1. CF₄ on an a-SiO₂ surface with an OH density of 4.1 nm⁻², undissociated, 0.69 molecules/nm²: r²SCAN+rVV10 (remark: one small patch, and a learned potential made the glass; the surface is metastable, as it has a lower form) shortest nonbonded distance from adsorbate F to surface O 2.97 Å, largest change in C-F bond length on adsorption 0.010 Å